Q: What does HSE06 give for Pt-site Ni (NiPt) in La3 Pt2 Zn4 in No. 12 (1 in 6)?
A: The density of states within about 0.4 eV of the Fermi level is 0.614 states/eV per atom.

Q: What does HSE06 give for a neutral Mo vacancy (site 2 of 3) in W4Mo3CrC8 in Amm2 (32-atom cell)?
A: The density of states within about 0.4 eV of the Fermi level is 0.204 states/eV per atom.

Task: estimate the vdW-DF3-opt2 result for Cu9AlIn2 in Immm.
Answer: density of states within about 0.4 eV of the Fermi level 0.262 states/eV per atom

Q: What does PBEsol give for Ge-site As (AsGe) (next to 2 Ge and 6 Sc) in scandium digermanide in No. 63 (1 in 36) (remark: doubtful)?
A: The density of states within about 0.4 eV of the Fermi level is 0.382 states/eV per atom.

Q: What does r²SCAN+SOC give for a neutral Ga vacancy (VGa) (site 1 of 4) in Ga10 La2 Ni1 in No. 139 (26-atom cell)?
A: The density of states within about 0.4 eV of the Fermi level is 0.299 states/eV per atom.

Q: What does AM05 give for a neutral Se-on-S antisite in TaPtSSe3 in P3m1 (24-atom cell)?
A: The density of states within about 0.4 eV of the Fermi level is 0.380 states/eV per atom.

Q: What does PBEsol give for Se-site Cl (ClSe) in Ca1 Se2 Y1 in No. 166 (1 in 14)?
A: The density of states within about 0.4 eV of the Fermi level is 0.369 states/eV per atom.

Task: estimate the HSE06 result for a neutral Zn vacancy (VZn) in Co1 Ni1 Ti1 Zn1 in No. 216 (32-atom cell).
Answer: density of states within about 0.4 eV of the Fermi level 0.542 states/eV per atom

Task: estimate the HSE06 result for Si-site As (AsSi) (next to 4 C) in disilicon carbide in No. 119 (1 in 20).
Answer: density of states within about 0.4 eV of the Fermi level 0.110 states/eV per atom

Q: What does PBEsol give for a neutral Pd-on-Mg antisite defect (PdMg) in Hf1 Mg2 Pd9 in No. 123 (48-atom cell)?
A: The density of states within about 0.4 eV of the Fermi level is 0.796 states/eV per atom.

Task: estimate the HSE06 result for Ge-site Sb (SbGe) in Ge1 La3 Pt3 in No. 2 (1 in 4).
Answer: density of states within about 0.4 eV of the Fermi level 0.572 states/eV per atom

Q: What does r²SCAN give for a neutral Al vacancy (VAl) (next to 6 Ni) in Al1 Au1 Hf1 Ni1 in No. 164 (32-atom cell)?
A: The density of states within about 0.4 eV of the Fermi level is 0.446 states/eV per atom.

Q: What does PBEsol give for a neutral Hf-on-Mn antisite defect (HfMn) in Fe3 Hf4 Mn1 in No. 123 (32-atom cell)?
A: The density of states within about 0.4 eV of the Fermi level is 0.687 states/eV per atom, the net spin moment of the cell is 0.000 μB and the largest spin moment on one atom is 0.000 μB.

Q: What does LAK give for a neutral Ge self-interstitial (Ge_i) in Ge4 Ta1 Zr5 in No. 83 (30-atom cell)?
A: The density of states within about 0.4 eV of the Fermi level is 0.464 states/eV per atom.

Task: estimate the r²SCAN+SOC result for Zn-site Ga (GaZn) in Al1 Si5 Sr4 Zn2 in No. 187 (1 in 6) (remark: doubtful: the cells may differ in a second way, such as a distortion that only some of them made, so their differences needn't come from the stated change).
Answer: density of states within about 0.4 eV of the Fermi level 0.342 states/eV per atom

Task: estimate the r²SCAN+SOC result for a neutral Y vacancy (VY) (site 2 of 2) in Au7 Ga4 Y3 in No. 2 (28-atom cell).
Answer: density of states within about 0.4 eV of the Fermi level 0.431 states/eV per atom

Task: estimate the PBEsol result for Al-site Cd (CdAl) (8-fold site) in Al3 Hf1 Ni4 in No. 166 (1 in 12).
Answer: density of states within about 0.4 eV of the Fermi level 0.510 states/eV per atom

Q: What does AM05 give for Re3 S4 Sn1 Te4 in No. 160?
A: The density of states within about 0.4 eV of the Fermi level is 0.415 states/eV per atom.

Q: What does PBEsol give for Sc-site Hf (HfSc) (12-fold site) in Au1 Pd2 Sc5 in No. 140 (1 in 20)?
A: The density of states within about 0.4 eV of the Fermi level is 1.153 states/eV per atom.

Q: What does r²SCAN+SOC give for a neutral La vacancy (VLa) (14-fold site) in La5 Sn1 Zn2 in No. 140 (32-atom cell)?
A: The density of states within about 0.4 eV of the Fermi level is 1.145 states/eV per atom.

Task: estimate the rVV10 result for S substituting for Se (site 5 of 5) in ZrPt3Se5Te3 in P3m1 (1 in 15).
Answer: density of states within about 0.4 eV of the Fermi level 0.392 states/eV per atom

Task: estimate the mBEEF result for a neutral Sc vacancy (VSc) in Cr4 Sc1 Ta1 in No. 216 (24-atom cell).
Answer: density of states within about 0.4 eV of the Fermi level 0.998 states/eV per atom

Task: estimate the LDA result for A15 Ti3Sb.
Answer: density of states within about 0.4 eV of the Fermi level 1.525 states/eV per atom

Q: What does HSE06 give for Cu-site Li (LiCu) in Au3 Cu2 in No. 139 (1 in 10)?
A: The density of states within about 0.4 eV of the Fermi level is 0.205 states/eV per atom.

Task: estimate the HISS result for Pd3 V13 in No. 38.
Answer: density of states within about 0.4 eV of the Fermi level 0.689 states/eV per atom

Task: estimate the PBEsol result for a neutral Ca-on-Ni antisite defect (CaNi) in B1 Ca1 Ni3 Pd1 in No. 191 (36-atom cell).
Answer: density of states within about 0.4 eV of the Fermi level 0.454 states/eV per atom

Task: estimate the BEEF-vdW result for 1T-hafnium ditelluride.
Answer: density of states within about 0.4 eV of the Fermi level 0.256 states/eV per atom

Task: estimate the PBEsol result for a neutral Ca vacancy (5-fold site) in Ca5Ge3 in I4/mcm (32-atom cell) (remark: doubtful: the average over energy may be far from the value at the Fermi level itself, and can even change the other way).
Answer: density of states within about 0.4 eV of the Fermi level 0.564 states/eV per atom

Task: estimate the vdW-DF3-opt2 result for a neutral Ge vacancy (VGe) (5-fold site) in Ge2 Pt2 Y1 in No. 129 (30-atom cell).
Answer: density of states within about 0.4 eV of the Fermi level 0.520 states/eV per atom

Task: estimate the r²SCAN result for Li substituting for Cu in ZrCuSi in Pnma (1 in 8).
Answer: density of states within about 0.4 eV of the Fermi level 0.413 states/eV per atom

Task: estimate the HSE06 result for As1 Rh1 Sr1 in No. 198.
Answer: density of states within about 0.4 eV of the Fermi level 0.233 states/eV per atom

Task: estimate the r²SCAN+rVV10 result for a neutral Te vacancy (VTe) (site 2 of 6) in Mo1 Se1 Te3 Ti1 in No. 156 (36-atom cell) (remark: doubtful: the cell, or its vacuum, may be too small for this result).
Answer: density of states within about 0.4 eV of the Fermi level 0.289 states/eV per atom